According to r2SCAN, an O atom (bonded to 1 In and 2 Ga; 2.10 Å from the defect) at interstitial H (charge +1; as a hydroxyl; nearest metals Zn at 2.3 Å, Ga at 2.6 Å, In at 2.6 Å, In at 2.7 Å and Ga at 2.9 Å) in non-crystalline In–Ga–Zn oxide with [In]:[Ga]:[Zn] = 2:3:1 (remark: such values missed their lab check; a learned potential made the glass) has a NQCC C_Q for ¹⁷O of 5.59 MHz and a quadrupolar asymmetry of 0.40.
According to LAK on r2SCAN geometries, an O atom (bonded to 4 In at 2.12 to 2.23 Å) in amorphous InGaO_x (In/Ga = 2/1) (non-defective cell, melt-quench realization 5) (remark: such values missed their lab check; a learned potential made the glass; the sign means little, as η is near 1) has a NQCC C_Q for ¹⁷O of 1.53 MHz.
According to HSE06 on r2SCAN geometries, an O atom (bonded to 3 Ga; 3.84 Å from the defect) at interstitial H (charge +1; as a hydroxyl; nearest metals Ga at 2.4 Å, Ga at 2.4 Å, Ga at 2.8 Å, Ga at 3.0 Å and Ga at 3.3 Å) in Ga<sub>2</sub>O<sub>3</sub> in the amorphous phase (remark: such values missed their lab check; a learned potential made the glass) has a NQCC C_Q for ¹⁷O of 5.79 MHz.
According to LAK on r2SCAN geometries, an O atom (bonded to 3 Ga; 2.43 Å from the defect) (the higher in coupling of 2 such) at an O vacancy (charge +2; the missing O was bonded to 1 In and 2 Ga; nearest metals Ga at 2.2 Å, Ga at 2.4 Å, Ga at 2.8 Å, Ga at 2.8 Å and In at 2.9 Å) in amorphous In-Ga oxide (In:Ga = 1:5) (remark: such values missed their lab check; a learned potential made the glass) has a NQCC C_Q for ¹⁷O of 5.66 MHz.
According to r2SCAN, an O atom (bonded to 2 In and 1 Ga; 2.86 Å from the defect) at an O vacancy (charge 0; the missing O was bonded to 4 In; nearest metals In at 1.7 Å, In at 2.3 Å, In at 2.6 Å, In at 2.7 Å and Ga at 2.9 Å) in amorphous InGaO_x (In/Ga = 3/1) (remark: such values missed their lab check; a learned potential made the glass; it may ionize in a larger cell) has a NQCC C_Q for ¹⁷O of 5.84 MHz and a quadrupolar asymmetry of 0.60.
At the LAK on r2SCAN geometries level, an O atom (bonded to 2 In and 1 Ga at 1.80 to 2.19 Å) in amorphous In-Ga-Zn oxide (In:Ga:Zn = 3:2:1) (defect-free, quenched sample 8) (remark: such values missed their lab check; a learned potential made the glass) shows a NQCC C_Q for ¹⁷O of 4.42 MHz.
According to r2SCAN, an O atom (bonded to 1 Ga and 2 Zn; 3.21 Å from the defect) at an O vacancy holding one H (charge +1; as H on metal; the missing O was bonded to 2 Ga and 1 Zn; nearest metals Ga at 1.8 Å, Ga at 2.2 Å, Zn at 2.4 Å, Ga at 2.9 Å and Ga at 3.1 Å) in amorphous GaZnO_x (Ga/Zn = 5/1) (remark: such values missed their lab check; a learned potential made the glass) has a NQCC C_Q for ¹⁷O of 4.92 MHz and a quadrupolar asymmetry of 0.48.
At the LAK on r2SCAN geometries level, an O atom (bonded to 3 Ga and 1 Zn; 2.88 Å from the defect) at interstitial H (charge -1; as H on metal; nearest metals Ga at 1.6 Å, Ga at 2.1 Å, In at 3.1 Å, Ga at 3.3 Å and Ga at 3.4 Å) in non-crystalline In–Ga–Zn oxide with [In]:[Ga]:[Zn] = 1:4:1 (remark: such values missed their lab check; a learned potential made the glass; usually not the lowest form at this charge; includes a lasting rearrangement of the glass) shows a NQCC C_Q for ¹⁷O of 2.73 MHz.